Simulation summary

H_i near a-SiO2 on β-Ga2O3(-201), 1.5 Å into the amorphous SiO2 from interface 2, bonded to 1 O at charge +1, bonded to 1 Ga at charge -1, Fermi level at the VBM of β-Ga2O3, against H2 molecules
functional: HSE06
remark: one site in one model; not checked against measurements
formation energy of the defect with charge q = +1: -3.46 eV
formation energy of the defect with charge q = -1: 4.01 eV

fluorinated C-type (bixbyite) Y2O3(111) with 3.1 μ-F per nm², etch step *YF2 + *O + HF(g) + HF(g) → *YF2-F + *O-H + HF(g) (HF splitting its H-F bond over YF2 and O, with a second HF as the proton's relay), 1.94 nm² cell
functional: r2SCAN+rVV10
remark: not checked against measurements
overall reaction energy (isolated reactants to isolated products): -1.66 eV
ΔEr for the most favorable site identified (isolated reactants → isolated products): -1.77 eV

Ti vacancy in a stack of monoclinic HfO2(010) between TiN(001) electrodes with 7.5 more O per nm², 4.4 Å inside the electrode from interface 1, at a site bonded to 6 N, 9.4×10¹³ per cm²
functional: r²SCAN
remark: one site in one model
shortest N···N distance across the vacancy site: 2.97 Å

SiO2(101) (α-cristobalite, 4.9 single silanols/nm²), band of the O-H stretch of weakly hydrogen-bonded OH bonded to Si (one mode per cell) at the reacting site before the step Hf-O-H* + ZnEt2 → Hf-O-ZnEt* + C2H6 (earlier: HfCl4 binds at O-H and loses Cl as HCl, then H2O replaces the grafted group's Cl with OH, releasing HCl (three times)), 1.6 nm² cell
functional: rev-vdW-DF2
remark: not checked against measurements
IR band intensity per simulation cell (electric field along the surface normal): 3.3 km/mol

HfZrO4 in #7, (Sr_Hf + C_O) complex, an ordered alloy, in its lowest form at each charge
functional: DD-r2SCAN
remark: its two charges lie on unlike sites or axes; not checked against measurements
(0/−) charge transition level above the VBM: 3.54 eV
pressure dependence of the (0/-1) level above EV, d(ET − EV)/dP: -7 meV/GPa
pressure derivative of the (0/-1) level depth below the conduction-band minimum: 21 meV/GPa

Si(111) slab with every first-layer Si terminated by a single OH, Zr atom (in Cl3Zr; bonded to 3 Cl, and to 3 O of the surface) of reacted ZrCl4 (split into Cl3Zr (on O) and Cl (with no bond to the surface)), coverage 0.87 per nm²
functional: r2SCAN ΔSCF on r2SCAN+rVV10 geometries
remark: its lab check passed, but had no case like this; an idealized termination; its calibration, in a metal, may not carry over; other products may be lower; less sure, as electrons probably drifted into a level that the hole pulls down; less sure for a transition metal in a compound
Zr 3d5/2 core ionization energy (relative to the vacuum level of the surface with no adsorbate, calibrated using one experimental peak): 186.99 eV

SiH2I2 on fluorinated anatase TiO2(101) (5.2 terminal and 5.2 bridging F per nm²), coverage 0.86 per nm², reacted: split into SiH2FI (with F from the surface, unbound) and I (on Ti), 1 I-Si bond opened
functional: ωB97M-V//r2SCAN+rVV10
remark: not checked against measurements; other products may be lower
ΔE_ads, reactive, from the gas phase (exothermic < 0): -0.60 eV

amorphous Ga-Zn oxide (Ga:Zn = 1:5), O atom (neighbours Zn at 1.96 Å (which has 4 O), Zn at 1.97 Å (4 O), Zn at 2.02 Å (4 O), Zn at 2.07 Å (4 O)), defect-free, quenched sample 4, 1 eV broadening, energy scale calibrated to ZnO's measured peak
functional: r2SCAN with half a core hole
remark: not checked against measurements; a learned potential made the glass
σ_peak (O K-edge absorption, 1st of 3 peaks): 1.15 Mb
O K-edge absorption cross section at the 2nd of 3 peaks: 1.24 Mb
O K-edge XANES peak cross-section (peak 3 of 3): 0.52 Mb

surface reaction CH2CH* + O* ⟶ C2H2* + OH* on the Rh(100) slab
functional: RPBE//rev-vdW-DF2
remark: a lower path, on which other bonds change too, may exist
activation energy relative to the separately adsorbed reactants: 1.17 eV

hydrolysis of the Si–C bond of SiF3-CH3 (a low-k organosilicate cluster model) in aqueous solution, 6 further explicit waters, in pure water, associative path
functional: ωB97M-V/SMD//B3LYP-D4
remark: this method missed its lab check
electronic energy change on forming the reactant complex from the isolated reactants: -16.2 kJ mol⁻¹
electronic energy of the first transition state (Si-O bond formation) relative to the separated reactants: -12.9 kJ mol⁻¹
electronic energy of intermediate 1 (adduct) referenced to the infinitely separated reactants: -23.9 kJ mol⁻¹
ΔE_elec of transition state TS2 (2-fold H transfer) vs. separated reactants: -14.9 kJ mol⁻¹
electronic energy of the addition intermediate Int2 relative to the separated-reactant asymptote: -33.9 kJ mol⁻¹
E_elec of the Si–C cleavage/H-transfer transition state TS3 relative to the sum of the isolated reactant energies: 94.5 kJ mol⁻¹

(110) surface of copper, initially bare, with 8.4 sulfur atoms added per square nanometer, recoil ejection of S from the surface, kick along the outward normal to the S atom, which has 4 S-Cu bonds to the surface and is outermost, 0.72 nm² cell at 0 K, one trajectory after a recoil of 6.292 eV
functional: r2SCAN molecular dynamics
S rise (t = 8.74 fs): 0.53 Å
S rise (t = 18.4 fs): 1.06 Å
S rise (t = 27.53 fs): 1.50 Å
S rise (t = 40.1 fs): 2.02 Å
S rise (t = 54.72 fs): 2.53 Å
S rise (t = 75.26 fs): 3.07 Å

SiHCl2 on Si-terminated NbSi2(10-12) with 7.8 preadsorbed CH3 per nm², 1.53 nm² cell
functional: rev-vdW-DF2
remark: the surface itself rearranges; may include a further rebuilding of the surface
d(Si_ads–Nb_surf), shortest: 2.74 Å
length of the longest Cl-Si bond within the adsorbed species: 2.17 Å
intramolecular Si–H bond length of the adsorbed species: 1.51 Å

gaseous ScH(NEtMe)2, name: bis(ethylmethylamido)hydridoscandium
functional: ωB97M-V//ωB97X-D3(BJ)
Sc(3d) character of the attached electron's orbital at the anion's equilibrium geometry: 42 %
Sc(4s) character of the attached electron's orbital at the anion's equilibrium geometry: 29 %
fraction of the relaxed anion's excess-electron orbital outside the occupied free-atom shells: 25 %
excess-electron orbital RMS radius (optimised anion): 2.3 Å

sapphire (Al2O3), Re_Al, in its lowest form at each charge
functional: r²SCAN
remark: the supercell may bias an open shell's anisotropy; not checked against measurements
strain derivative of the defect formation energy, dE_f/dε, for biaxial tension in the (001) plane, q = -1, EF at the VBM: -361 meV/%
strain sensitivity of the defect formation energy under [100] uniaxial tensile stress, signed minimum over orientations (q = -1, Fermi level at VBM): -133 meV/%
max ∂E_form/∂ε for [100] uniaxial stress, tension positive, maximum taken over orientations, charge state q = -1, εF = VBM: -122 meV/%

baddeleyite-type HfO2, (H_i + Ca_Hf) complex, charge 0, spin 1/2, about C1 symmetry, nucleus: O with 2 Hf at 2.07 to 2.12 Å, 1 O at 2.31 Å and 1 Ca at 2.48 Å, with the most spin
functional: PBEsol on HSE06 geometries
remark: this charge is never the stable one
¹⁷O Fermi contact term: -31.9 MHz
¹⁷O dipolar hyperfine coupling T (A∥ = a_iso + 2T): -73.4 MHz
oxygen-17 quadrupole coupling constant (QCC): -7.90 MHz
spin-up minus spin-down electron count in the atom's Voronoi cell: 0.488 electrons

EtOH adsorbed on fluorinated monoclinic ZrO2(001), with 7.5 bridging F per nm², coverage 0.93 per nm², intact
functional: r2SCAN+rVV10
adsorbate charge state from Bader charge analysis (net charge, electron gain negative): 0.07 e
ΔE_vac on adsorption: -0.69 eV

gaseous TeH(OtBu), name: (tert-butoxo)hydridotellurium
functional: binary-encounter-Bethe (BEB) theory on G0W0 levels//ωB97X-D3(BJ)
remark: this method missed its lab check
maximum total ionisation cross section by electron impact: 19.1 Å²

periodic (001) heterostructure of alternating B1-phase MgO and ZnO layers, 2 and 1 cation planes in turn, stress-free, space group I4/mmm, pseudocubic axes a ≤ b
functional: r2SCAN+rVV10
remark: not checked against measurements
lattice parameter a: 4.216 Å
cell parameter along the b axis: 4.216 Å
cell length c: 4.209 Å
cell volume divided by the number of formula units: 18.70 Å3

tungstenite (WS2) in #194, (H_i + V_S) complex, 2H polytype, at the measured lattice, charge -1, C3v symmetry, local vibrational mode: the 2nd highest of 2, 2-fold degenerate
functional: HSE06
remark: the ground state's spin is unsure
harmonic vibrational wavenumber: 472 1/cm

CuGaP2Se6 monolayer, CuInP2S6 structure type, uniform polarization reversal at fixed lattice
functional: GGA-PBEsol
remark: not checked against measurements
switching barrier: 31.26 meV per 10-atom cell

reaction SiH3CH3* → CH3* + SiH3* on Si-terminated TaSi2(10-12) precovered with 7.9 CH3 per nm², 1.53 nm² cell
functional: r2SCAN+rVV10//rev-vdW-DF2
remark: the same calculation in rev-vdW-DF2 missed its lab check on clean surfaces' barriers; the surface itself rearranges; the layer rearranges into a lower form than its reference; an adsorbed state may be short-lived; the layer has a lower arrangement that the search missed; the barrier may be too high, as the path starts above the reactants' lowest state; counts from the reactant's rearranged layer; the top may be too high, as its layer is in a higher form than the reactant's; further bonds break past the saddle
ETS − EIS, with the adsorbed reactant as initial state: 2.37 eV

In-Ga-Zn oxide (amorphous, 1:4:1 metal atomic ratio), O atom (of a hydroxyl; neighbours Ga at 2.03 Å (which has 5 O), In at 2.22 Å (6 O), In at 2.23 Å (5 O); H at 0.963 Å; 0.96 Å from the defect) at interstitial H (charge +1; as a hydroxyl; nearest metals Zn at 2.4 Å, Ga at 2.5 Å, Ga at 2.5 Å, In at 2.7 Å and In at 2.8 Å)
functional: HSE06 on r2SCAN geometries
remark: such values missed their lab check; a learned potential made the glass
¹⁷O NMR quadrupolar coupling parameter C_Q: -5.88 MHz
EFG asymmetry parameter η: 0.22

wurtzite BeO in P63mc, B on Be's site next to B on Be's site, charge 0
functional: r²SCAN
QTAIM charge of a single Be atom 4.0 Å away from the defect centre: 1.72 e
QTAIM charge of a single Be atom 4.5 Å away from the defect centre: 1.72 e

an Al vacancy near the interface of pseudomorphic Al0.25Ga0.75N on GaN(0001), 3.5 Å into the Al0.25Ga0.75N from interface 2, the N face, (000-1), of GaN against Al0.25Ga0.75N, at a site bonded to 4 N
functional: HSE06
remark: one site in one model; a metastable level; a broken-symmetry spin state; this method missed its lab check
energy of the +1/0 transition level relative to the valence-band edge of GaN: 0.66 eV
trap level (+1/0) below EC of GaN: 2.55 eV
energy of the +1/0 transition level relative to the valence-band edge of Al0.25Ga0.75N: 0.90 eV
trap level (+1/0) below EC of Al0.25Ga0.75N: 2.81 eV